Computed values

Crystal	Symmetry	Case	Method	Result
monoclinic Al4SeS3	Cm	using the Ga4SeS3 cell parameters	rVV10	lowest ω_opt(Γ) (< 0 if imaginary) 79.02 1/cm
orthorhombic BaIBr	Pnma	-	PBEsol	lowest ω_opt(Γ) (< 0 if imaginary) 46.03 1/cm; average high-frequency dielectric constant 4.326; direction-averaged n(0) 2.080
monoclinic Y6Ge3Se2S	C2/m	-	PBEsol	lowest ω_opt(Γ) (< 0 if imaginary) 96.73 1/cm
In3GaP3As	R3m	-	PBEsol	lowest ω_opt(Γ) (< 0 if imaginary) 38.81 1/cm
orthorhombic La2ZrScGe2	Immm	at 8 gigapascals	PBEsol	lowest ω_opt(Γ) (< 0 if imaginary) 61.97 1/cm
AgZnAsO4	I-4	-	PBEsol	lowest ω_opt(Γ) (< 0 if imaginary) 47.89 1/cm
orthorhombic GeSe	-	uniaxial [010] strain of +1%	LDA	lowest ω_opt(Γ) (< 0 if imaginary) 29.22 1/cm
MgZn6Se6Te	R3m	-	PBEsol	lowest ω_opt(Γ) (< 0 if imaginary) 23.90 1/cm; average lattice thermal conductivity at 300 K 7.420 W/(m·K); phonon thermal conductivity perpendicular to the c-axis at 300 K 8.359 W/(m·K); phonon thermal conductivity along the c-axis at 300 K 5.543 W/(m·K); lattice thermal conductivity (κxx + κyy + κzz)/3 at 300 K with one isotope per element 7.728 W/(m·K)